First-principles data

According to r2SCAN+rVV10, a Cl atom (no bond to the surface; accepting 3 H bonds from N) of reacted HCl (split into Cl (with no bond to the surface) and H (on N)) on TiN(111), with a full layer of NH in the places of the next N (coverage 1.08 per nm²) (remark: an idealized termination; other products may be lower) has a length of the shortest hydrogen bond accepted from N (H to acceptor) of 2.04 Å and a Δz above the uppermost heavy atom of the adsorbate-free surface of 2.7 Å.